Calculated properties

ωB97M-V//ωB97X-D3(BJ) predicts that gas-phase bond cleavage in SbHCl⁻ yielding SbH + Cl⁻ (remark: not checked against measurements) has a dissociation energy D_0 of 1.22 eV. DFT (PBEsol) predicts that BaTiO₃ (perovskite, 8 f.u.) with 1 N-for-O and 1 F-for-O substitutions (lowest-energy config. found, stress = 0, SG Cm, pseudocubic a ≤ b ≤ c) (remark: not checked against measurements; the cell is polar, so this may be a frozen ferroelectric's response; includes local shifts around the defects) has an ionic contribution to the polarization based on formal charges of 19.0 μC/cm². RPBE//r²SCAN+rVV10 gives the ligand transfer F* + AlCl(CH3)2 → CH3* + AlFCl(CH3), which hands CH3 to a top Al atom (originally bonded to 3 O and 3 F) on fluorinated (0001)-oriented alpha-phase Al₂O₃, fluorine areal density 15.3×10¹⁴ cm⁻² (periodic surface cell, 1.37 nm² in area) (remark: r2SCAN+rVV10 missed its lab check on barriers; a surface atom is also pulled from its site) an activation barrier relative to the adsorbed state of 1.81 eV, a transition-state energy relative to the separated reactants of 2.02 eV and a reverse barrier from the adsorbed products of 1.26 eV. r²SCAN on r²SCAN+rVV10 geometries predicts that a surface O atom (bonded to 3 Mg, and to Hf of the adsorbate; 0.1 Å above the adsorbate-free surface's top heavy atom) beside the adsorbed product of the step O-H* + HfCl4 → O-HfCl3* + HCl on hydroxyl-terminated MgO(111) with 13.1 bridging OH groups per square nanometer (adsorbed at a surface density of 1.09 × 10¹⁴ per cm²) (remark: the product may have lower forms) has an initial-state Bader charge of O (no core hole) of -1.40 e and a Bader atomic charge q(O) in the core-hole final state, hole charge counted of -0.82 e. hybrid DFT (HSE06) gives interstitial H near the interface of SiO2 on the polar faces of 4H-SiC (1.6 Å into the amorphous SiO2 from interface 1, the Si face, (0001), of 4H-SiC against SiO2, bonded to 1 O at charge +1, bonded to 1 Si at charge -1) (remark: one site in one model; the H stays a proton, with its electrons on the stack's own atoms; this method missed its lab check) an a_iso (29Si, atom with the most spin, q = 0) of -31.5 MHz. r²SCAN-D4//PBE0-D3(BJ) gives the gas-phase reaction CHCCHCHCHO → CHCHCCH + HCO (remark: not checked against measurements) a reaction enthalpy at 298 K of 398.1 kJ/mol. r²SCAN+rVV10 predicts that a free-standing wurtzite (P6_3mc) ZnO(11-20) slab with 10 cation layers (with 3 adsorbed HF per face in a 29 Å² surface unit cell) (remark: not checked against measurements) has a surface energy σ (mean of both faces, relative to the crystal and free HF at 0 K) of -1.22 J/m2, an energy relative to bulk wurtzite (P63mc) and isolated HF at 0 K of -221.5 meV per cation and a reaction energy per HF taken up by the bare film (negative if exothermic) of -1.555 eV. ωB97M-V//r²SCAN+rVV10 gives NH3 adsorbed on bare monoclinic ZrO2(001) (coverage 0.93 per nm², intact) (remark: the surface is metastable, as it has a lower form) a ΔE_ads (negative means binding) of -1.53 eV. RPBE + Boltzmann transport gives fluorite-type Ga₂Pt (remark: the same calculation in r2SCAN missed its lab check) an intrinsic (phonon-limited) resistivity ρ at 295 K of 13.7 uOhm cm, an intrinsic (phonon-limited) resistivity ρ at 373 K of 17.5 uOhm cm and an intrinsic (phonon-limited) resistivity ρ at 673 K of 31.7 uOhm cm. DFT (PBEsol) predicts that cubic Rh in Fm-3m, no. 225 (shear plane (110), shear direction [001], remaining stresses zero) (remark: past the first instability in r2SCAN) has a true shear stress at a shear strain of 30.6% of 35.9 GPa and a true shear stress at a shear strain of 31.5% of 34.8 GPa. LAK on r²SCAN geometries predicts that an In atom (bonded to 5 O; 2.36 Å from the defect) at an O vacancy holding one H (charge +1; as H on metal; the missing O was bonded to 2 In and 1 Ga; nearest metals Ga at 1.8 Å, In at 2.3 Å, In at 2.4 Å, Ga at 3.3 Å and Zn at 3.4 Å) in low-density a-InGaZnO₄ (ρ = 4.75 g/cm³) (remark: such values missed their lab check, which had only other elements; a learned potential made the glass) has a QCC C_Q for In-115 of -209 MHz. RPBE//rev-vdW-DF2 gives cyclo[CH2CH2CH2CH2CH2CH] adsorbed on Si-terminated C49-TiSi2(021) (axes a < c < b) (remark: the same calculation in rev-vdW-DF2 missed its lab check) an energy of formation from CH₄(g) and H₂(g) of 5.39 eV.